First-principles data

When Sc2O2Te (P-3m1) is calculated with MACE-MPA-0 (machine-learned potential) (remark: without LO-TO splitting), the highest phonon wavenumber at q = 0 (without LO–TO splitting) is 347 cm-1.